Q: What does HSE06 give for the (11-20) surface of Y2Ni2Te (space group P-6m2) (8.0 Å film)?
A: The DOS near EF (about ±0.2 eV) is 0.415 states/eV per atom.